Calculations on BeZnGe$_2$N$_4$ in I$\bar{4}$2m, no. 121 with DFT (r2SCAN) yield a relative energy vs. I$\bar{4}$ ordering of -3.178 meV atom⁻¹.

Calculations on the sodium silver bismuth sulfide Na$_2$AgBiS$_4$ in P4/n, no. 85 (P$\bar{4}$ atomic arrangement with 33% mixed pairs) with GAM (remark: doubtful: it includes the strain energy of another functional's geometry) yield a relative energy vs. I$\bar{4}$ ordering of 125.0 meV atom⁻¹.

With DFT (LDA), we obtain for Li$_2$InBS$_4$ in Aem2, no. 39 (remark: doubtful: it includes the strain energy of another functional's geometry) a relative energy vs. I$\bar{4}$ ordering of 32.80 meV atom⁻¹.

Calculations on LiGaSnSe4 in Aem2 with TPSS (remark: doubtful: it includes the strain energy of another functional's geometry) yield a relative energy vs. I$\bar{4}$ ordering of 43.04 meV atom⁻¹.